First-principles data

* the reaction chain-C6* → CCCC* + C2* on Ru/Si-terminated CsCl-type RuSi(110), chain-C6: a chain of bare carbon atoms: r2SCAN+rVV10//rev-vdW-DF2 (remark: not checked against measurements; the surface itself rearranges) reaction energy (each species adsorbed separately) 0.88 eV
* reaction Ru(Me-amd)2(CO)2* + H* → Ru(Me-amd)(CO)2* + HMe-amd* on Ru(10-15), HMe-amd: N,N'-dimethylacetamidine, Me-amd: N,N'-dimethylacetamidinate: RPBE//rev-vdW-DF2 (remark: this method puts whole depositions too far uphill) reaction energy (each species adsorbed separately) -1.45 eV
* cyclo[CH2CHCHCHCHCH](ad) → C6H6(ad) + H(ad) on rhodium (111): optB88-vdW//rev-vdW-DF2 (remark: not checked against measurements) reaction energy (each species adsorbed separately) -0.53 eV
* clean Ge(001)-2x1, reaction Al (second layer) + Ge (top layer) → Al (top layer) + Ge (second layer) (direct exchange between the top two layers; the two bonded atoms swap places directly, with no adatom or vacancy to help), 2.56 nm² cell: HSE06-D3(BJ)//r2SCAN+rVV10 (remark: not checked against measurements) reaction energy -0.37 eV
* the reaction Ta(N(CH3)2)3* → Ta(N(CH3)2)2* + N(CH3)2* on N-terminated ε-TaN(10-11): r2SCAN+rVV10//rev-vdW-DF2 (remark: this method puts whole depositions too far uphill) reaction energy (each species adsorbed separately) -0.54 eV
* reaction CH2C* → CHC* + H* on Si-terminated ZrSi2(021) (axes c < a < b): rev-vdW-DF2 (remark: not checked against measurements) reaction energy (each species adsorbed separately) -0.01 eV
* H-terminated 4H-SiC(0001) (one H per surface Si atom), etch step F2(g) → F (on the site's neighbour H) + F (on the site's own Si), with the surface's Si-H parted, which frees HF (the first reaction of F2 near the Si-C back bond of (*C)3SiH), 0.98 nm² cell: rev-vdW-DF2//r2SCAN+rVV10 (remark: not checked against measurements; on the hexagonally stacked one of this polytype's two terraces) reaction energy (from the separated reactants to the product) -6.92 eV
* CH3CH* dissociation to CH3C* + H* at the (211) surface of iridium: r2SCAN+rVV10//rev-vdW-DF2 (remark: not checked against measurements) reaction energy (each species adsorbed separately) -0.68 eV
* the reaction cyclo[C(O)CCHCHCHCHCHCH]* → cyclo[C(O)CCCHCHCHCHCH]* + H* on Cu(111): optB88-vdW//rev-vdW-DF2 (remark: not checked against measurements) reaction energy (each species adsorbed separately) 0.78 eV
* model SiOCH: methylated a-SiO2, 2.8 Si-CH3 nm⁻², 1.4 OH nm⁻², reaction O-H* + Hf(NMe2)4 → O-Hf(NMe2)3* + HNMe2 (Hf(NMe2)4 = tetrakis(dimethylamido)hafnium) at a full inhibitor layer of (dimethylamino)trimethylsilane (bound by SiMe3(NMe2) + H* → SiC3H9* + C2H7N; 0.7 per nm²), 1.45 nm² cell: r2SCAN+rVV10 (remark: not checked against measurements; one patch of a glass that a learned potential made; the slab may have a lower form) reaction energy (from the separated reactants to the adsorbed products) -1.55 eV, reaction energy (from the separated reactants to the separated products) -0.90 eV
* splitting of surface-bound AlH2(N(CH3)3) into surface-bound AlH2 and N(CH3)3 fragments on the Al-terminated (110) face of Al3Ta: optB88-vdW//rev-vdW-DF2 (remark: this method puts whole depositions too far uphill) reaction energy (each species adsorbed separately) 0.10 eV
* bare Mo(110) surface, reaction MoOCl4 → MoCl4* + O* at a full inhibitor layer of 3-hexyne (bound by hexyne → C6H9* + ½ H2; 3.3 per nm²), 1.54 nm² cell: rev-vdW-DF2//r2SCAN+rVV10 (remark: not checked against measurements) reaction energy (from the separated reactants to the adsorbed products) -1.60 eV
* reaction MoH2Cp2* → MoH2(cyclo[CCHCHCHCH])(Cp)* + H* on Si-terminated Mo5Si3(110): rev-vdW-DF2 (remark: this method puts whole depositions too far uphill) reaction energy (each species adsorbed separately) -0.93 eV
* the reaction SiCl4* → SiCl3* + Cl* on Si-terminated PtSi(011) (axes b < a < c): rev-vdW-DF2 (remark: not checked against measurements) reaction energy (each species adsorbed separately) -1.49 eV
* Si2N2O glass, reaction Si-N + H2 → Si-H + H-N of one molecule with one Si-N bond, at one 1.75 Å bond picked as typical, with the attacked Si bonded to 1 O and 3 N, and the leaving N to 3 Si at angles of 119° and 132° to the bond: PBE0-D3(BJ) on r2SCAN+rVV10 geometries (remark: the same calculation in r2SCAN+rVV10 missed its lab check on reaction energies; a learned potential made the glass) reaction energy (from the free gas and the empty glass, negative if favourable) 1.46 eV
* bare W(110) surface, reaction F* + BF2* → BF3 (ligand's removal by a reducing agent's fragment; following BF3 → BF2* + F*; the grafted B is bonded to two W of the surface), 1.13 nm² cell: RPBE//r2SCAN+rVV10 (remark: not checked against measurements) reaction energy (to the separated products) -0.20 eV, reaction energy (to the adsorbed products, before desorption) -0.07 eV, desorption energy of the gaseous product -0.14 eV